An O atom (bonded to 1 In and 2 Ga; 2.76 Å from the defect) (the lower in coupling of 2 such) at an O vacancy holding two H (charge +2; as one H on metal and a hydroxyl; the missing O was bonded to 2 In, 1 Ga and 1 Zn; nearest metals Ga at 1.7 Å, Zn at 2.0 Å, In at 2.6 Å, In at 2.9 Å and Ga at 3.1 Å) in a-InGaZnO4 at a low density of 5.53 g/cm³ was studied in DFT (r2SCAN) (remark: such values missed their lab check; a learned potential made the glass), where its quadrupole coupling C_Q of ¹⁷O equals 5.62 MHz and its field-gradient asymmetry η equals 0.58.